First-principles data

Formula & Space group & Case & Theory & Adhesion work with the aluminum (111) surface predicted by a machine-learned interatomic potential on its own optimized geometry, without DFT optimization [J/m2] & Wetting ratio with Al(111) from a machine-learned potential (structure relaxed with that potential, not with DFT) & γ_int with Al(111) (MLIP energy and relaxation, not DFT-relaxed) [J/m2] \\
\hline
CaZn2 & Imma & partner: Al(111), face: (0 1 1) & a learned potential, on a structure that it relaxed and DFT didn't & 1.44 & 0.68 & 0.40 \\